Within GAM, Mo incorporated on the Fe sublattice in tetragonal FeScC2 (space group P4/nmm) (1 in 8) is found to have a density of states within about 0.4 eV of the Fermi level of 0.522 states/eV per atom, a spin polarisation near the Fermi level of -32.38 %, a net spin moment of the cell of 8.676 μB and a largest spin moment on one atom of 1.807 μB.
Within r²SCAN, Ag substituting for Mg in Mg2Ti3AlS8 (space group R-3m) (1 in 4) is found to have a density of states within about 0.4 eV of the Fermi level of 0.331 states/eV per atom, a spin polarisation near the Fermi level of 87.66 %, a net spin moment of the cell of 4.999 μB and a largest spin moment on one atom of 0.785 μB.
A neutral Co vacancy (next to 11 Co and 1 Ni) in Co8Ni (space group I4/mmm) (27-atom cell) was studied in r²SCAN, where its density of states within about 0.4 eV of the Fermi level equals 0.816 states/eV per atom, its spin polarisation near the Fermi level equals -65.04 %, its net spin moment of the cell equals 45.27 μB and its largest spin moment on one atom equals 2.014 μB.
tetragonal Al2ZnCu4Ti (space group P4/mmm) was studied in vdW-DF-cx, where its density of states within about 0.4 eV of the Fermi level equals 0.394 states/eV per atom.
Within GGA-PBEsol, In incorporated on the Al sublattice (3-fold site) in hexagonal Al3Ir (space group P63/mmc) (4.17% In) is found to have a density of states within about 0.4 eV of the Fermi level of 0.231 states/eV per atom.
Within MVS, Pb substituting for Sb (site 2 of 2) in La8Sb5Te (space group I-4) (1 in 10) is found to have a density of states within about 0.4 eV of the Fermi level of 0.918 states/eV per atom.
Within BEEF-vdW, Na incorporated on the Cu sublattice in güggenite (Cu2MgO3) (25% Na) is found to have a density of states within about 0.4 eV of the Fermi level of 0.327 states/eV per atom.
Within optB88-vdW, a neutral Ni antisite on the Sb site (5-fold site) in tetragonal NiPd4La2Sb3 (space group P-4m2) (30-atom cell) is found to have a density of states within about 0.4 eV of the Fermi level of 0.871 states/eV per atom.
orthorhombic Co5Rh2Ir (space group C2221) was studied in r²SCAN, where its density of states within about 0.4 eV of the Fermi level equals 0.862 states/eV per atom, its spin polarisation near the Fermi level equals -50.69 %, its largest spin moment on one atom equals 2.168 μB and its energy of mixing from Rh3Co5 and Ir3Co5 in the I-4m2 structure equals -4.505 meV/atom.
A neutral vacant Hf site in tetragonal HfYGe (space group P4/nmm) (24-atom cell) was studied in r²SCAN+SOC, where its density of states within about 0.4 eV of the Fermi level equals 0.791 states/eV per atom.
Within r²SCAN+rVV10+SOC, Au substituting for Pt (site 1 of 3) in Pt3Ni2CuAl9 (space group P3m1) (1 in 9) is found to have a density of states within about 0.4 eV of the Fermi level of 0.190 states/eV per atom.
Neutral H at an interstitial site in hexagonal Bi2RuSc6 (space group P-62m) (27-atom cell) was studied in optB88-vdW, where its density of states within about 0.4 eV of the Fermi level equals 0.942 states/eV per atom.